Calculated properties

- monoclinic HfO2 in P2_1/c, carbon–yttrium complex (C_O–Y_Hf), charge 0, spin 1/2, on the O site with 3 Hf at a mean 2.08 Å, about C1 symmetry, nucleus: O with 1 C at 1.47 Å and 3 Hf at 2.22 Å, 1.47 Å from the atom with the most spin: r2SCAN on HSE06 geometries (remark: in a test radical the isotropic part was over 25% off the all-electron value) Fermi contact hyperfine coupling a_iso of ¹⁷O -20.2 MHz, axial component of the ¹⁷O hyperfine tensor, (A∥ − A_iso)/2 -10.5 MHz
- quartz (SiO2) in P3_221, arsenic–tin complex (As_Si–Sn_Si), charge 0, spin 1/2, about C1 symmetry, nucleus: O with 1 Si at 1.63 Å and 1 As at 1.75 Å, 1.75 Å from the atom with the most spin: DFT-HSE06 (remark: this charge is never the stable one) principal component of A(¹⁷O) with the smallest absolute value -27.9 MHz, intermediate-magnitude principal value of the ¹⁷O hyperfine tensor -28.2 MHz, ¹⁷O HFC principal value A_ii (greatest in magnitude) -57.2 MHz, core-polarisation term of the isotropic ¹⁷O HFCC 6.82 MHz